Compound  Space group  Case  Functional  Remark  Result  observed
NbNiSi  P42/mmc  (101) surface, 9.9 Å film  AM05  -  N(E) within ~0.2 eV of E_F 0.941 states/eV per atom  -
rock-salt strontium monoxide(1 1 0) surface  -  d_slab = 5.4 Å  r²SCAN  -  E_vac − E_CBM 1.44 eV  SrO (Fm-3m): electron affinity 1 eV
TiHf2NbO8  Pmmm  -  revPBE  -  highest spin moment of any atom 0.273 Bohr magnetons  -
Cd2Zn6SeS5Te2  Cmm2  -  Stillinger-Weber (force field)  -  G_VRH 34.52 GPa; Young's modulus (Voigt–Reuss–Hill average) 90.52 GPa; largest normal-mode wavenumber at the simulation cell's Brillouin-zone center 435.3 cm^-1; energy of mixing ΔE_mix (reference states: CdZn3Se3Te and CdZn3S3Te, both in space group Pmm2) 1.719 meV atom⁻¹  -
NbWSe3Te  P3m1  V_Te (q = 0), supercell size: 24 atoms  PBE+D3(BJ)  doubtful  N(E) within ~0.4 eV of E_F 0.295 states/eV per atom  -
Ca2TiSnO6  P4/mmm  -  MACE-MPA-0 (machine-learned potential)  -  mean atomic volume 12.6 Å3/atom  -
elemental lithium (Li)  Fm-3m  (1 1 0) facet, d_slab = 6.1 Å  PBE  doubtful: it includes the strain energy of another functional's geometry  surface formation energy 0.53 J/m^2  -
theta-aluminum(III) oxide(1 0 0) surface  -  d_slab = 11.5 Å  HSE06  -  E_vac − E_CBM 2.10 eV  Al2O3 (phase not stated): electron affinity 1.92 eV
CsCl-type MgRh(1 1 0) surface  -  d_slab = 8.8 Å  MACE-MPA-0 (machine-learned potential)  -  surface formation energy 1.47 J/m^2  -
Ir2PdCuB2  Cc  Ir_B (q = 0) (next to 1 Cu, 4 Ir and 2 Pd), 24-atom supercell, elemental reference states  PBE  -  formation energy 5.16 eV  -
GeSb2Se2Te2  R3m  Ga_Ge, site fraction 1/4  rev-vdW-DF2  -  computed occupied-unoccupied gap 0.000 eV  -
RuIr2NiAl4  R-3m  Fe_Al (next to 4 Ir, 1 Ni and 3 Ru), dopant: Fe, 25%  PBE  -  N(E) within ~0.4 eV of E_F 0.478 states/eV per atom; spin polarization near the Fermi level -17.90 %; total spin moment m_s of the cell 4.192 Bohr magnetons; highest spin moment of any atom 3.256 Bohr magnetons  -
TiTaGe2Si2(1 0 0) surface  C2  d_slab = 8.5 Å  PBEsol  -  N(E) within ~0.2 eV of E_F 0.619 states/eV per atom  -
W2SSe3  P2/m  sheet, 2 layers  PBE0@PBE  -  computed min. direct gap 2.627 eV  -
Zr5CuSn3  P63/mcm  V_Sn (q = 0), supercell size: 36 atoms  LDA  -  N(E) within ~0.4 eV of E_F 0.900 states/eV per atom  -
LaYAl2O6  R32  -  PBEsol  doubtful: the cell and its end members may not have kept one structure  energy of mixing ΔE_mix (reference states: YAlO3 and LaAlO3, both in space group R-3c) 15.75 meV atom⁻¹  -
disilicon dinitride oxide (Si2N2O)  Cmc21  (0 1 0) facet, d_slab = 5.5 Å  PBE0@PBE  -  computed band gap 4.74 eV  -
WHfO4(0 1 0) surface  Pmmm  d_slab = 10.3 Å  PBE  -  N(E) within ~0.2 eV of E_F 0.346 states/eV per atom  -
Ti2TaNbO8  C222  -  PBE  -  mass per unit volume 5.457 g cm⁻³; mean distance to the closest neighbouring atom 2.003 Å; cell parameter a 5.561 Å; unit-cell parameter b 9.789 Å; c 5.563 Å; mean bond length at the Ta site for 6-fold coordination 2.002 Å  -
osbornite (titanium(III) nitride)  -  (0 0 1) facet, d_slab = 8.5 Å  PET-OMat-S (machine-learned potential)  -  surface formation energy 1.10 J/m^2  -
copper diselenide (CuSe2)  Pa-3  Fe_Cu, site fraction 1/8  r²SCAN  doubtful: it includes the strain energy of another functional's geometry  substitution energy E_sub -0.27 eV  -
NbSiC2  P63mc  (11-20) surface, 8.0 Å film  PBEsol  -  surface formation energy 1.92 J/m^2  -
rhombohedral chromic chloride  R-3  2D slab, 1 ML  HSE06  -  E_vac − E_CBM 4.46 eV  -
ordered RuGe0.5Si0.5  P4/mmm  Ga_Ge, site fraction 1/8  PBEsol  -  substitution energy E_sub -0.44 eV  -